HSE06 gives oxygen vacancy (V_O) in amorphous indium zinc oxide with In:Zn = 5:1 (mean over 3 sampled sites with 2 In + 1 Zn around O, Fermi level at the conduction band bottom, relative to ½O2) (remark: a learned potential made the glass; not checked against measurements) an E^f (q = +2) of 1.58 eV.

r2SCAN predicts that a Ga atom (with a share of the trapped electrons; neighbours O at 1.86, 1.91 and 1.94 Å; nearest metal Zn at 2.38 Å; 1.71 Å from the defect) at an O vacancy (charge 0; the missing O was bonded to 2 In, 1 Ga and 1 Zn; nearest metals Ga at 1.7 Å, Zn at 1.7 Å, In at 2.5 Å, In at 3.0 Å and Ga at 3.5 Å) in amorphous mixed oxide of indium, gallium and zinc in the atomic proportions 5:1:3 (remark: a learned potential made the glass) has a ns(defect) − ns(no defect) within the same atom's sphere of 0.11.

HISS gives a Si-for-N substitution (SiN) in hexagonal GaN (spin magnetic moments of 1 and 2 μB in charge states +2 and +1, respectively, metastable in charge state +2) (remark: one charge is never the lowest (negative U); the same atoms are lower as another defect; such values missed their lab check) a vertical emission energy for radiative capture of an electron by the defect in charge state +2 of 2.76 eV, a vertical photoionization energy for electron emission from charge state +1 of 3.90 eV, a vertical optical emission energy, defect to valence band, charge +1 before capture of 0.16 eV and a vertical photoionisation energy for hole release from charge state +2 of 1.30 eV.

r2SCAN+rVV10 predicts that a shorted capacitor of tetragonal (P4mm) BaTiO3 (001) between Ir-ended IrAl(001) electrodes (16 cation planes thick, ending in TiO2 below and BaO above, CsCl-type IrAl strained to fit the film, abrupt single-domain model) (remark: not checked against measurements) has a lowest eigenvalue of the in-plane strain tensor of the electrode matched to the film (tension positive) of -6.2 % and a higher principal misfit strain in the electrode fitted to the film (+ tensile, − compressive) of -6.2 %.

r2SCAN ΔSCF gives an In atom (neighbours O at 2.04, 2.08, 2.10 and 2.34 Å; H at 1.88 Å; nearest metal Ga at 3.14 Å; 1.88 Å from the defect) at an O vacancy holding two H (charge +2; as one H on metal and a hydroxyl; the missing O was bonded to 4 In; nearest metals In at 2.0 Å, In at 2.3 Å, In at 2.4 Å, In at 2.7 Å and In at 3.6 Å) in amorphous mixed oxide of indium, gallium and zinc in the atomic proportions 2:1:1 (remark: not checked against measurements; a learned potential made the glass; without the cell's charged background, about 0.2 eV higher per unit of positive charge) a ΔEB(In 3d) with respect to the pristine-film In average of 0.15 eV.

scalar-relativistic CCSD(T) predicts that an isolated pair of neutral V and Ba atoms (lowest electronic state found, head-on collision, by centre-of-mass energy) (remark: not checked against measurements; less sure, as one determinant describes the pair poorly) has an internuclear separation at closest approach for E = 1 eV of 2.162 Å, an internuclear separation at closest approach for E = 3 eV of 1.955 Å, an internuclear separation at closest approach for E = 10 eV of 1.689 Å, an internuclear separation at closest approach for E = 30 eV of 1.425 Å and an internuclear separation at closest approach for E = 300 eV of 0.870 Å.

HSE06 gives fluorine incorporated in place of oxygen in an amorphous In-Zn-O network (In-to-Zn ratio of 2 to 1) (4-fold O site, pre-defect distances 1.96/2.04 Å to Zn and 2.13/2.20 Å to In) (remark: a learned potential made the glass; not checked against measurements; one site in one model) a reaction energy for filling the oxygen vacancy with ½F2 (charge state 0 → +1, Fermi level at the CBM, negative if favorable) of -4.55 eV and a reaction energy for filling the oxygen vacancy with ½F2 (charge state +2 → +1, Fermi level at the CBM, negative if favorable) of -3.92 eV.

ωB97M-V//r2SCAN+rVV10 predicts that the etch step *Sr + *OH + HF(g) + NH3(g) → *Sr-F + H2O(g) + NH3(g) (HF turning OH into H2O, with NH3 as the proton's relay, with its F going to Sr) on hydroxylated tetragonal SrTiO3(001), SrO-ended, with 3.3 OH that bridge two Sr and 3.3 lattice OH per nm² (1.21 nm^2 surface supercell) (remark: not checked against measurements; a barrierless path may exist; a higher saddle may lie on the way; the saddle covers only a later part of the step; the saddle covers only part of the step; the saddle may be that of another motion; the surface is metastable, as it has a lower form) has a transition-state energy relative to the adsorbed products of 0.63 eV.